When amorphous Al0.57Si0.43Ox is calculated with r2SCAN+rVV10 (remark: a learned potential made the glass; this method failed its lab check; its conductivities tend to be low), the κAF(100 K) is 0.479 W/m-K, the κAF(150 K) is 0.707 W/m-K, the κAF(200 K) is 0.874 W/m-K, the κAF(250 K) is 0.996 W/m-K, the κAF(400 K) is 1.21 W/m-K and the κAF(500 K) is 1.28 W/m-K. When amorphous Ge–Sb–Se (21 at.% Ge, 39 at.% Sb and 40 at.% Se) is calculated with r2SCAN+rVV10 (remark: a learned potential made the glass; this method failed its lab check; its conductivities tend to be low), the κAF(100 K) is 0.148 W/m-K, the κAF(150 K) is 0.156 W/m-K, the κAF(200 K) is 0.159 W/m-K, the κAF(250 K) is 0.160 W/m-K, the κAF(400 K) is 0.162 W/m-K and the κAF(500 K) is 0.162 W/m-K. We ran r2SCAN+rVV10 on amorphous Ge–Sb–Se (25 at.% Ge, 16 at.% Sb and 59 at.% Se) (remark: a learned potential made the glass; this method failed its lab check; its conductivities tend to be low) and found that its κAF(600 K) is 0.160 W/m-K. When amorphous Si0.66Zr0.23Zn0.11Ox is calculated with r2SCAN+rVV10 (remark: a learned potential made the glass; this method failed its lab check; its conductivities tend to be low), the κAF(600 K) is 0.893 W/m-K. When amorphous Si:H (26 at.% H, 2.096 g/cm3) is calculated with r2SCAN+rVV10 (remark: a learned potential made the glass; this method failed its lab check; its conductivities tend to be low), the κAF(100 K) is 0.345 W/m-K, the κAF(150 K) is 0.441 W/m-K, the κAF(200 K) is 0.498 W/m-K, the κAF(250 K) is 0.533 W/m-K, the κAF(400 K) is 0.582 W/m-K and the κAF(500 K) is 0.595 W/m-K. We ran r2SCAN+rVV10 on amorphous Sn37In27Si22Ga14 oxide (remark: a learned potential made the glass; this method failed its lab check; its conductivities tend to be low) and found that its κAF(100 K) is 0.394 W/m-K, its κAF(150 K) is 0.515 W/m-K, its κAF(200 K) is 0.596 W/m-K, its κAF(250 K) is 0.652 W/m-K, its κAF(400 K) is 0.740 W/m-K and its κAF(500 K) is 0.767 W/m-K. When amorphous Ge16Te63Se21 is calculated with r2SCAN+rVV10 (remark: a learned potential made the glass; this method failed its lab check; its conductivities tend to be low), the κAF(600 K) is 0.124 W/m-K. We ran r2SCAN+rVV10 on amorphous As41Ge18Te41 (remark: a learned potential made the glass; this method failed its lab check; its conductivities tend to be low) and found that its κAF(600 K) is 0.134 W/m-K. When amorphous Ta0.58Y0.31Hf0.11Ox is calculated with r2SCAN+rVV10 (remark: a learned potential made the glass; this method failed its lab check; its conductivities tend to be low), the κAF(600 K) is 0.921 W/m-K. We ran r2SCAN+rVV10 on amorphous Ta56Nb44 oxide (remark: a learned potential made the glass; this method failed its lab check; its conductivities tend to be low) and found that its κAF(100 K) is 0.360 W/m-K, its κAF(150 K) is 0.486 W/m-K, its κAF(200 K) is 0.574 W/m-K, its κAF(250 K) is 0.637 W/m-K, its κAF(400 K) is 0.745 W/m-K and its κAF(500 K) is 0.781 W/m-K. When amorphous Sb–Te–S (49 at.% Sb, 32 at.% Te and 19 at.% S) is calculated with r2SCAN+rVV10 (remark: a learned potential made the glass; this method failed its lab check; its conductivities tend to be low), the κAF(600 K) is 0.163 W/m-K. When amorphous Ge–Sb–Te–Se (24 at.% Ge, 43 at.% Sb, 7 at.% Te and 26 at.% Se) is calculated with r2SCAN+rVV10 (remark: a learned potential made the glass; this method failed its lab check; its conductivities tend to be low), the κAF(600 K) is 0.164 W/m-K.